Simulation summary

1. brookite (TiO2): r²SCANh static permittivity 58.4 [experimental value: static permittivity = 78 (brookite)]
2. Ba2MgCoV2F14 [C2/c, monoclinic]: r²SCAN+U (remark: the magnetic order is undecided) largest atomic moment 2.64 μB, magnetisation 0.00 T, lead of parallel spins over the best other order -8 meV per magnetic atom
3. ThNF [R-3m]: r²SCAN+rVV10 energy of formation -3.18 eV per atom
4. monoclinic Y2MoO6: r²SCAN+U+rVV10 calculated least direct gap 2.43 eV, calculated band gap with spin-orbit coupling 2.41 eV
5. CsSmO2 [P6_3/mmc, hexagonal]: r2SCAN density 6.68 g/cm³, energy above competing phases -59 meV/atom
6. Cu2ZnSiTe2S2 [P1]: r2SCAN volume 21.9 Å³ per atom
7. KRh2P2 [I4/mmm, tetragonal]: r2SCAN plasma energy in r2SCAN 3.51 eV, resistivity at 300 K of a square wire 8 nm wide in r2SCAN 27.1 μΩ cm, phonon-limited resistivity at 77 K by Ziman's formula in r2SCAN 2.38 μΩ cm, Drude lifetime of the electrons at 300 K in r2SCAN 20.0 fs, rise of the phonon-limited resistivity with temperature at 300 K 0.390 % per K, ratio of the highest to the lowest resistivity by direction in r2SCAN 20.76
8. AgPO4 [C2/c, monoclinic]: r²SCAN+rVV10 density 4.26 g/cm³, energy above competing phases 46 meV/atom, cohesive energy 4.42 eV/atom